DFT results

1. polar orthorhombic (Pca21) Hf0.5Zr0.5O2 with Zn on 3.12% of the cation sites and compensating vacancies on 1.56% of the O sites, (111) film at 0% biaxial strain, one quasi-random Zr16Hf15ZnO63 cell, uniform polarization reversal through the tetragonal structure: HSE06 on r2SCAN+rVV10 geometries (remark: not checked against measurements) ΔEsw (switching barrier) 45.0 meV per formula unit
2. wurtzite Al0.67Sc0.33N co-doped with Mg (4.17% of cation sites) and Si (4.17% of cation sites), zero external stress, single Al28Sc16Si2Mg2N48 SQS cell, concerted ferroelectric switching via layered hexagonal geometry: r2SCAN+rVV10 (remark: not checked against measurements) ΔEsw (switching barrier) 82.9 meV per formula unit, energy offset of the reversed-polarization state from the starting state, without dopant migration 3.6 meV per formula unit, spontaneous polarization Ps (half the switched charge along c) 111.7 μC/cm²
3. wurtzite AlN with Mg on 8.33% of the cation sites and Zr on 8.33% of the cation sites, (0001) film at 0% biaxial strain, one quasi-random Al40Mg4Zr4N48 cell, uniform polarization reversal through the layered hexagonal structure: r2SCAN (remark: not checked against measurements) ΔEsw (switching barrier) 328.9 meV per formula unit, energy offset of the reversed-polarization state from the starting state, without dopant migration 3.5 meV per formula unit, spontaneous polarization Ps (half the switched charge along c) 123.7 μC/cm²
4. noncentrosymmetric orthorhombic Pca2₁ polymorph of Hf0.5Zr0.5O2, ε = 0% (biaxial), (011) film, Hf16Zr16O64 SQS supercell, uniform P reversal, oxygen moving across the cation planes via a Pbcm structure: HSE06 on r2SCAN+rVV10 geometries (remark: not checked against measurements) ΔEsw (switching barrier) 183.1 meV per formula unit
5. polar orthorhombic HfO2 (space group 29) with cation-site La at 6.25% and compensating O vacancies on 1.56% of the O sublattice, (111) film, +3% biaxial strain, one Hf30La2O63 SQS, lowest-barrier unconstrained switching path found, 32 f.u.: LDA (remark: not checked against measurements; its saddle is one of uniform reversal) ΔEsw (switching barrier) 33.1 meV per formula unit
6. wurtzite AlN co-doped with In (8.33% of cation sites) and Gd (8.33% of cation sites), zero external stress, single Al40In4Gd4N48 SQS cell, concerted ferroelectric switching via layered hexagonal geometry: PBEsol (remark: not checked against measurements) ΔEsw (switching barrier) 238.4 meV per formula unit, energy offset of the reversed-polarization state from the starting state, without dopant migration 4.3 meV per formula unit, spontaneous polarization Ps (half the switched charge along c) 124.9 μC/cm²
7. polar orthorhombic HfO2 (space group 29) with cation-site Cr at 12.5% and compensating O vacancies on 3.12% of the O sublattice, zero pressure, single Hf28Cr4O62 SQS realization, lowest switching path found with all atoms free to move independently, 32 f.u.: r2SCAN+rVV10 (remark: not checked against measurements; may not be the barrier out of the starting state; the saddle is unconfirmed; may be too low) ΔEsw (switching barrier) 58.9 meV per formula unit
8. HfO2 (orthorhombic, Pca21, polar) with 1.56% of the anions replaced by S, shift-across path via Pbcm (O crosses the cation planes), homogeneous reversal, Hf32O63S cell, zero stress: r2SCAN (remark: not checked against measurements) ΔEsw (switching barrier) 160.0 meV per formula unit, energy offset of the reversed-polarization state from the starting state, without dopant migration 0.1 meV per formula unit, spontaneous polarization Ps (half the switched charge along c) 66.7 μC/cm²